{"formula": "aqueous-phase reaction of Ge(OH)3-OH with water that breaks the Ge–O bond", "case": "model with 3 extra explicit waters, reacting associatively in pure water", "xc": "ωB97M-V/C-PCM//B3LYP-D4", "remark": "this method missed its lab check", "G_rel of the reactant complex (RC) at 25 °C, with the infinitely separated reactants set to zero [kJ mol⁻¹]": 12.0, "free energy of the Ge–O bond-forming transition state TS1 relative to the isolated reactants at 25 °C [kJ mol⁻¹]": 32.3, "ΔG of the first intermediate (adduct) vs. separated reactants at 25 °C [kJ mol⁻¹]": 28.8, "G(INT2, adduct) − G(separated reactants) at 25 °C [kJ mol⁻¹]": 65.7, "relative free energy ΔG of the adduct INT3 at 25 °C with the separated reactants as reference [kJ mol⁻¹]": 32.3, "ΔGPC relative to isolated reactants (T = 25 °C) [kJ mol⁻¹]": 10.7}
{"formula": "the aqueous cleavage of the Si-O bond of SiF3-OAl(OH)3⁻ (a cluster model of a silicate of Al) by water (helped by H3PO4)", "case": "3 further explicit waters, etchant at 1 mol/L, associative path", "xc": "ωB97M-V/C-PCM//B3LYP-D4", "remark": "this method missed its lab check; includes the metal's uptake of water; the metal may hold too few waters; forms with a further bridge, which can be much lower, were left out", "G_rel of the reactant complex (RC) at 25 °C, with the infinitely separated reactants set to zero [kJ mol⁻¹]": 1.4, "ΔG‡(TS1) vs. separated reactants (Si–O formation + H transfer, 25 °C) [kJ mol⁻¹]": 18.2, "ΔG of the first intermediate (adduct) vs. separated reactants at 25 °C [kJ mol⁻¹]": 5.8, "Gibbs free energy of TS2 (2 H transfers) relative to the separated reactants at 25 °C [kJ mol⁻¹]": 5.5, "G(INT2, adduct) − G(separated reactants) at 25 °C [kJ mol⁻¹]": -3.9, "Gibbs energy of the third activated complex (Si-O bond forming) minus the summed Gibbs energies of the individual reactants at 25 °C [kJ mol⁻¹]": 24.6}